Calculations on a neutral vacancy on the In sublattice in Ag9In2Ga [P4/mmm] (24-atom simulation cell) with SCAN+rVV10 yield an electronic density of states near the Fermi level (within about 0.4 eV) of 0.304 states/eV per atom.
With rVV10, we obtain for FeRu2B3 [R32] an electronic density of states near the Fermi level (within about 0.4 eV) of 0.415 states/eV per atom and an energy of mixing ΔE_mix (reference states: RuB and FeB, both in space group P-6m2) of 38.73 meV/atom.
With MS-B86bl, we obtain for ZrSi2 [C2/c] an electronic density of states near the Fermi level (within about 0.4 eV) of 0.257 states/eV per atom.
With DFT-PBEsol, we obtain for LaYGa2 [P4/mmm] an electronic density of states near the Fermi level (within about 0.4 eV) of 0.562 states/eV per atom.
With OFR2, we obtain for a Cd atom occupying an Al lattice site in Ti3Al [Pm-3n] (1 out of 8) an electronic density of states near the Fermi level (within about 0.4 eV) of 1.398 states/eV per atom.
Calculations on Ca2Mg10AlIn2Ga [C2] with rMS-RPBEl (remark: doubtful) yield an electronic density of states near the Fermi level (within about 0.4 eV) of 0.344 states/eV per atom.
With DFT-r2SCAN, we obtain for Cd substituting for In (site 1 of 2) in InBP2 [P3m1] (1 in 8) an electronic density of states near the Fermi level (within about 0.4 eV) of 0.124 states/eV per atom.
With r2SCAN+D3(BJ), we obtain for a neutral vacancy on the In sublattice in AuAgIn [I4mm] (27-atom simulation cell) an electronic density of states near the Fermi level (within about 0.4 eV) of 0.303 states/eV per atom.
Calculations on a Zr atom occupying a Ti lattice site (13-fold site) in Ti4MnAu3 [P4/mmm] (x_Zr = 25%) with DFT-HSE06 yield an electronic density of states near the Fermi level (within about 0.4 eV) of 0.515 states/eV per atom.
Calculations on ZrAu2Ga [Fm-3m] with DFT-HSE06 yield an electronic density of states near the Fermi level (within about 0.4 eV) of 0.271 states/eV per atom.
Calculations on Sn3Ge7Si2 [P3m1] with SCAN+rVV10 (remark: doubtful) yield an electronic density of states near the Fermi level (within about 0.4 eV) of 0.170 states/eV per atom.
With DFT-r2SCAN, we obtain for a F atom occupying a Cl lattice site in YbH2O2Cl [P21/m] (1 out of 4) an electronic density of states near the Fermi level (within about 0.4 eV) of 2.021 states/eV per atom.
Calculations on PtNiCu2 [P4mm] with rVV10 yield an electronic density of states near the Fermi level (within about 0.4 eV) of 1.011 states/eV per atom.
With optB88-vdW, we obtain for a neutral vacancy on the Cu sublattice (next to 3 Al and 8 Cu) in Ru2Cu7Al3 [P3m1] (36-atom simulation cell) an electronic density of states near the Fermi level (within about 0.4 eV) of 0.491 states/eV per atom.
Calculations on a Cu atom occupying a Ni lattice site in SrPtNiGa2 [Cmme] (1 out of 6) with N12 yield an electronic density of states near the Fermi level (within about 0.4 eV) of 0.507 states/eV per atom.
With r2SCAN+rVV10, we obtain for PtPdF5 [C2/c] (remark: doubtful: a missing or small moment may come from starting with too little spin, or none) an electronic density of states near the Fermi level (within about 0.4 eV) of 0.407 states/eV per atom.
With BEEF-vdW, we obtain for SrCa2Zn2 [P4/mbm] an electronic density of states near the Fermi level (within about 0.4 eV) of 0.827 states/eV per atom.
With DFT-r2SCAN, we obtain for an Au atom occupying a Li lattice site in Li2BaMg2Si2 [R-3m] (1 out of 14) an electronic density of states near the Fermi level (within about 0.4 eV) of 0.131 states/eV per atom.
Calculations on a neutral vacancy on the Sn sublattice in Sn4S5 [I4/m] (36-atom simulation cell) with DFT-r2SCAN yield an electronic density of states near the Fermi level (within about 0.4 eV) of 0.321 states/eV per atom.
With DFT-r2SCAN, we obtain for a Zn atom occupying a Pt lattice site in Fe4Pt [I4/m] (1 out of 5) an electronic density of states near the Fermi level (within about 0.4 eV) of 0.510 states/eV per atom, a spin polarisation in the vicinity of the Fermi level of -45.11 %, a total magnetization of the cell of 58.15 μB and a maximum atom-resolved spin moment of 2.972 μB.
Calculations on an Y atom occupying an Ag lattice site in φ-AgIn2 (x_Y = 12.5%) with DFT-r2SCAN yield an electronic density of states near the Fermi level (within about 0.4 eV) of 0.391 states/eV per atom.
With HSE03, we obtain for Ni5In2Sn [Cmmm] (remark: doubtful: the average over energy may be far from the value at the Fermi level itself, and can even change the other way) an electronic density of states near the Fermi level (within about 0.4 eV) of 0.426 states/eV per atom.
With r2SCAN+SOC, we obtain for a neutral vacancy on the Ga sublattice (5-fold site) in La2Pt4ZnGa3 [P-4m2] (30-atom simulation cell) an electronic density of states near the Fermi level (within about 0.4 eV) of 0.588 states/eV per atom.
With DFT-PBEsol, we obtain for MgZrPtAg [F-43m] an electronic density of states near the Fermi level (within about 0.4 eV) of 0.629 states/eV per atom.